First-principles data

compound  system  theory  remark  C_Q(²H) [MHz]  ηQ
amorphous In-Ga oxide (In:Ga = 2:1)  H atom (neighbours In at 1.91 Å (which has 6 O), In at 2.14 Å (5 O), In at 2.40 Å (5 O); nearest O at 2.41 and 2.45 Å) at an O vacancy holding one H (charge +1; as H on metal; the missing O was bonded to 4 In; nearest metals In at 2.0 Å, In at 2.3 Å, In at 2.4 Å, In at 2.5 Å and In at 3.3 Å)  r2SCAN  such values missed their lab check, which had only other elements; a learned potential made the glass; includes a lasting rearrangement of the glass  0.031  0.86